Computed values

Formula  Space group  Method  Result
Ag2HgSnSe4  I-4  HSE06 with spin-orbit coupling  overall single-axis fraction of the VBM spin texture (HSE06) 51 %; HSE06 spin splitting at the conduction band minimum 0.000 meV; HSE06 k-linear spin-splitting coefficient at the CBM 0.01 eV Å; proportion of Rashba-type spin texture at the CB edge calculated with HSE06 0.00 %; HSE06 VBM valley splitting 0.000 meV; offset of the smallest direct gap above the band gap from the HSE06 hybrid functional with spin-orbit interaction 0.00 eV
Cu2ZnSiTeSe3  P1  HSE06 with spin-orbit coupling  overall single-axis fraction of the VBM spin texture (HSE06) 94 %; HSE06 spin splitting at the conduction band minimum 0.000 meV; HSE06 k-linear spin-splitting coefficient at the CBM 0.20 eV Å; proportion of Rashba-type spin texture at the CB edge calculated with HSE06 97 %; uniaxial spin fraction at the CB edge (HSE06) 56 %; overall weight of one spin axis in the CB-edge spin texture with the HSE06 hybrid functional 56 %